{"compound": "MgZnO2", "space_group": "R3m", "system": "+1.2% biaxial strain in the (0001) plane", "method": "rigid-ion Morse (force field)", "energy relative to the unstrained cell [meV/atom]": 2.457, "mean in-plane stress, positive in tension [GPa]": 2.731}
{"compound": "Tl2Ga2Se3Te", "space_group": "P3m1", "system": "+2.4% [11-20] uniaxial strain", "method": "PET-MAD-S 1.6+D3(BJ) (machine-learned potential)", "energy relative to the unstrained cell [meV/atom]": 2.621, "uniaxial stress, positive in tension [GPa]": 1.216}
{"compound": "cubic diamond (C)", "system": "biaxial ε∥ = -2%, (001) plane", "method": "PBE+D3(BJ)", "energy relative to the unstrained cell [meV/atom]": 17.20, "mean in-plane stress, positive in tension [GPa]": -25.14}
{"compound": "Ti7V", "space_group": "P-6m2", "system": "biaxial ε∥ = -1%, (0001) plane", "method": "MACE-MPA-0 (machine-learned potential)", "energy relative to the unstrained cell [meV/atom]": 2.437, "mean in-plane stress, positive in tension [GPa]": -2.297}
{"compound": "ScAlO3", "space_group": "Cm", "system": "-2.4% [001] uniaxial strain", "method": "SevenNet-l3i5 (machine-learned potential)", "energy relative to the unstrained cell [meV/atom]": 2.860, "uniaxial stress, positive in tension [GPa]": -3.177}
{"compound": "Zn3Ga2O6", "space_group": "R3m", "system": "under +4.5% shear between [11-20] and [1-100]", "method": "MACE-MPA-0 (machine-learned potential)", "energy relative to the unstrained cell [meV/atom]": 2.653, "shear stress [GPa]": 1.627}
{"compound": "MoSeTe", "system": "2D form, in-plane strain: +3%, biaxial", "method": "DFT (PBEsol)", "energy relative to the unstrained cell [meV/atom]": 21.64, "mean in-plane stress, positive in tension [N/m]": 3.360}
{"compound": "half-Heusler MgCuBi", "space_group": "F-43m", "system": "biaxial ε∥ = +0.75%, (110) plane", "method": "PET-OMAD-S (machine-learned potential)", "energy relative to the unstrained cell [meV/atom]": 0.771, "mean in-plane stress, positive in tension [GPa]": 0.782}